Calculated properties

r2SCAN gives Pca2₁ HfO2 with 3.12% Pb on cation sites, compensated by vacancies on 1.56% of O sites (stress-free, one quasi-random Hf31PbO63 cell, single domain, axis 1 the long one and 3 along the polarization as counted from fluorite) (remark: not checked against measurements) an elastic stiffness coefficient c11 (Voigt notation) of 367 GPa, an elastic stiffness coefficient c22 (Voigt notation) of 385 GPa, an elastic stiffness coefficient c33 (Voigt notation) of 387 GPa, an elastic stiffness coefficient c23 (Voigt notation) of 123 GPa, an elastic stiffness coefficient c13 (Voigt notation) of 103 GPa and an elastic stiffness coefficient c12 (Voigt notation) of 134 GPa. rev-vdW-DF2 gives an ordered monolayer of the amine C8H19N (R-NH2 → RNH2*, R = octyl) on bare TiN(100) (3.74 molecules per nm², 1 per cell) a N_gauche in the tails of 0 per cell, an average number of molecule–surface bonds of 1 per molecule and a bond length between the molecule's anchoring N atom and the substrate Ti of 2.32 Å.